{"compound": "Ni SIA migration along the Σ5(210)[001] STGB in NiAl (CsCl prototype)", "method": "RPBE", "remark": "not checked against measurements", "segregation energy referenced to the identical defect in bulk NiAl (negative values favor segregation) [eV]": -2.74}